Calculated properties

Q: What does r²SCAN give for PdAg2Au8 (C2/m)?
A: The C44 is 38.9 GPa, the C55 is 19.7 GPa, the C66 is 36.7 GPa, the C15 is -9.5 GPa, the C25 is -0.8 GPa and the C35 is 8.9 GPa.

Task: estimate the r²SCAN result for monoclinic Ca3ZnGa3 (C2/m, monoclinic).
Answer: C46 4.1 GPa

Q: What does r²SCAN+rVV10 give for monoclinic C10H11N3O (Cc, monoclinic)?
A: The C44 is 9.5 GPa, the C55 is 5.4 GPa, the C66 is 9.2 GPa, the C15 is 3.1 GPa, the C25 is 4.9 GPa and the C35 is 6.5 GPa.

Task: estimate the r²SCAN result for orthorhombic La2Zn5Pb (Cmcm, orthorhombic).
Answer: C11 129 GPa, C12 37.3 GPa, C13 45.9 GPa, C22 127 GPa, C23 28.3 GPa and C33 139 GPa

Q: What does r²SCAN give for monoclinic La3Au4Sn2 (C2/m, monoclinic)?
A: The C44 is 40.3 GPa, the C55 is 34.1 GPa, the C66 is 31.5 GPa, the C15 is -14.0 GPa, the C25 is -19.9 GPa and the C35 is -17.2 GPa.

Task: estimate the r²SCAN+rVV10 result for rhombohedral ordered Ba0.5Sr0.5S (R-3m, rhombohedral).
Answer: C11 87.1 GPa, C12 26.6 GPa, C13 35.4 GPa, C33 81.6 GPa, C44 39.9 GPa and C14 12.2 GPa

Task: estimate the r²SCAN result for Ba2TaN3 (C2/c).
Answer: C44 23.5 GPa, C55 39.6 GPa, C66 18.9 GPa, C15 -11.4 GPa, C25 -8.5 GPa and C35 -4.9 GPa

Q: What does r²SCAN give for tetragonal Sc5GeTe4 (I4/m, tetragonal)?
A: The C16 is 8.3 GPa.

Q: What does r²SCAN give for Nd3TaO7 (Cmcm)?
A: The C44 is 105 GPa, the C55 is 84.1 GPa and the C66 is 79.6 GPa.

Task: estimate the r²SCAN+U result for rhombohedral Mg2NiWO6 (R3, rhombohedral).
Answer: C11 299 GPa, C12 124 GPa, C13 101 GPa, C33 275 GPa, C44 80.4 GPa and C14 10.0 GPa

Task: estimate the r²SCAN result for trigonal BaCaAg2Au2 (P-3m1, trigonal).
Answer: C11 96.8 GPa, C12 63.1 GPa, C13 30.3 GPa, C33 61.6 GPa, C44 18.2 GPa and C14 1.4 GPa

Q: What does r²SCAN give for monoclinic BaSnNb2O8 (C2/m, monoclinic)?
A: The C46 is -8.3 GPa.

Q: What does r²SCAN give for monoclinic CuMg2WO6 (P2_1/c, monoclinic)?
A: The C11 is 262 GPa, the C12 is 131 GPa, the C13 is 68.4 GPa, the C22 is 342 GPa, the C23 is 103 GPa and the C33 is 121 GPa.

Task: estimate the r²SCAN result for orthorhombic CeCr2B6 (Immm, orthorhombic).
Answer: C11 486 GPa, C12 125 GPa, C13 97.6 GPa, C22 454 GPa, C23 154 GPa and C33 549 GPa

Task: estimate the r²SCAN result for orthorhombic In3SbO7 (Cmcm, orthorhombic).
Answer: C11 246 GPa, C12 104 GPa, C13 156 GPa, C22 332 GPa, C23 112 GPa and C33 323 GPa

Task: estimate the r²SCAN+rVV10 result for rhombohedral Y2BiS (R-3m, rhombohedral).
Answer: C11 131 GPa, C12 35.8 GPa, C13 57.8 GPa, C33 124 GPa, C44 65.7 GPa and C14 21.2 GPa